DFT results

Formula; Space group; Functional; ΔH_f [eV atom⁻¹]
Co2HfTe3; P21/m; r²SCAN+rVV10; -0.43